Computed values

| Compound | Functional | Remark | Dielectric layer mass density [g/cm^3] | Insulator ε∞ |
|---|---|---|---|---|
| a-Dy0.9Zr0.1O1.55 in contact with InSb | r²SCAN | a learned potential made the glass; this method failed its lab check | 7.903 | 3.871 |
| amorphous Hf0.6Sc0.4O1.31N0.33 on 4H-SiC | r²SCAN | a learned potential made the glass | 7.274 | 4.749 |
| amorphous Mg0.7Hf0.3O1.3 on GaN | r²SCAN | a learned potential made the glass | 5.459 | 3.300 |
| a-Ta0.9La0.1O2.4 in contact with 1L-MoS2 | r²SCAN | a learned potential made the glass; this method failed its lab check | 7.070 | 4.065 |
| a-Ta0.8Ca0.2O2.2 in contact with GaN | r²SCAN | a learned potential made the glass | 6.587 | 3.856 |
| a-TaYO4 in contact with 1L-WSe2 | r²SCAN | a learned potential made the glass; this method failed its lab check | 6.546 | 3.909 |
| a-Si0.9Hf0.1O2 in contact with SiGe | r²SCAN | a learned potential made the glass; this method failed its lab check | 2.778 | 2.253 |
| a-LaYO3 in contact with 1L-WS2 | r²SCAN | a learned potential made the glass; this method failed its lab check | 5.471 | 3.926 |
| a-In0.8Si0.2O1.6 in contact with GaN | r²SCAN | a learned potential made the glass | 5.724 | 3.761 |
| a-La0.8Mg0.2O1.4 in contact with 4H-SiC | r²SCAN | a learned potential made the glass | 5.582 | 3.969 |
| amorphous Y0.7Si0.3O1.65 on Ga2AsSb | r²SCAN | a learned potential made the glass; this method failed its lab check | 4.330 | 3.310 |
| amorphous La0.9Si0.1O1.55 on GaN | r²SCAN | a learned potential made the glass | 5.859 | 4.003 |
| a-Zr0.7Si0.3O2 in contact with 1L-WSe2 | r²SCAN | a learned potential made the glass; this method failed its lab check | 4.330 | 3.728 |
| amorphous B2Ca2O5 on 4H-SiC | r²SCAN | a learned potential made the glass | 2.372 | 2.517 |
| a-La0.6Hf0.4O1.7 in contact with InAlAs2 | r²SCAN | a learned potential made the glass; this method failed its lab check | 7.207 | 4.134 |
| amorphous Hf0.9Sm0.1O1.95 on 4H-SiC | r²SCAN | a learned potential made the glass | 8.707 | 4.037 |
| amorphous Ge0.6Al0.4O1.31N0.33 on Si | r²SCAN | a learned potential made the glass; this method failed its lab check | 3.591 | 2.921 |
| a-Sr0.7Zr0.3O1.3 in contact with 1L-WS2 | r²SCAN | a learned potential made the glass; this method failed its lab check | 4.426 | 3.360 |
| a-Ga0.7Sc0.3O1.29N0.14 in contact with Si | r²SCAN | a learned potential made the glass; this method failed its lab check | 4.632 | 3.853 |
| a-Zr0.8Si0.2O2 in contact with 4H-SiC | r²SCAN | a learned potential made the glass | 4.483 | 3.846 |
| a-GeO2 in contact with SiGe | r²SCAN | a learned potential made the glass; this method failed its lab check | 3.559 | 2.553 |
| a-Ge0.7Al0.3O1.85 in contact with GaN | r²SCAN | a learned potential made the glass | 3.327 | 2.524 |
| a-Al0.6Y0.4O1.5 in contact with GaN | r²SCAN | a learned potential made the glass | 3.874 | 3.138 |
| amorphous Mg2Ta2O7 on SiGe | r²SCAN | a learned potential made the glass; this method failed its lab check | 5.993 | 3.487 |